Simulation summary

Compound & Space group & Case & Theory & Electronic band gap from the PBE functional revised for solids (PBEsol) [eV] \\
\hline
strontium zirconium selenide (SrZrSe$_3$) & Pnma & compare: mixture & DFT (PBEsol) & 0.13 \\
nickel indium selenide (Ni$_3$In$_2$Se$_2$) & R$\bar{3}$m & compare: mixture & DFT (PBEsol) & 0.00 \\
Zr2PbC & P63/mmc & compare: elements & DFT (PBEsol) & 0.00 \\